- CaMgSn₂O₆ (Imm2): MACE-MPA-0+D3(BJ) (machine-learned potential) average volume per atom 12.1 Å³ per atom
- Ti₅NbN₆ (P3̄m1): vdW-DF3-opt1 average volume per atom 9.6 Å³ per atom
- KGaSnS₄ (I4̄), +0.75% biaxial strain in the (001) plane: PET-MAD-S 1.6 (machine-learned potential) average volume per atom 28.5 Å³ per atom
- PbSe₂ (I4/mcm), at 1.5 GPa: PBEsol average volume per atom 25.5 Å³ per atom
- Au₂GeS₃ (Cc): optB88-vdW average volume per atom 22.8 Å³ per atom
- HfNb2S6 (P-31m): HSE06+D3(BJ) average volume per atom 18.7 Å³ per atom
- BeZn₂CdSeTe₃ (Pm), at 8 GPa: PBEsol+D3 average volume per atom 22.9 Å³ per atom
- Ga₃AlSeS₅ (Cm): PBEsol average volume per atom 21.8 Å³ per atom